First-principles data

SiH3N(C(CH3)(NCH(CH3)2))(CH(CH3)2) on the Co/Si-terminated CoSi2(110) surface | rev-vdW-DF2 (remark: this method missed its lab check; a lower, chelated state may have been missed; some starts fell apart, so it may be short-lived) | adsorption energy (negative if bound): -0.78 eV
N2O on anatase TiO2(101) fluorinated to 5.2 nm⁻² terminal F plus 5.2 nm⁻² bridging F, 0.86 intact molecules per nm² | r2SCAN+rVV10 (remark: not checked against measurements) | adsorption energy (negative if bound): -0.24 eV